Calculated properties

formula  theory  shortest bond from adsorbate C to surface Si [Å]  longest C-C bond length within the adsorbate [Å]
Co/Si-terminated CoSi2(110) with adsorbed cyclo-C(CH2CH3)CH2CH2CH2CH  rev-vdW-DF2  1.94  1.56